Calculated properties

With transition-state theory on rev-vdW-DF2//r2SCAN+rVV10, we obtain for the reaction [C4H10O3P]H* + HfCl4 → [C4H10O3P]HfCl3* + HCl at a full inhibitor layer of butylphosphonic acid (bound by BuPO3H2 + OH* → PC4H10O3* + H2O; 4.5 per nm²), less one molecule per cell, on hydroxylated (-111) surface of monoclinic ZrO2, with 4.5 bridging OH groups per nm² (in-plane cell area 1.33 nm², pressure of the gas 10 Pa) (remark: not checked against measurements; an unconfirmed saddle; the reference layer relaxed to a lower form; with estimated vibrations) an Arrhenius E_a of the reaction from the adsorbed state at 250 °C of 0.46 eV, a log10 k_fwd (k_fwd in s⁻¹, adsorbed reactant) at 250 °C of 7.8 and a base-10 logarithm of the reactive sticking coefficient, 250 °C of -5.8.